DFT results

## AgInSn (Cm, #8)
PBEsol results
remark: without LO-TO splitting
top optical phonon: 112 cm-1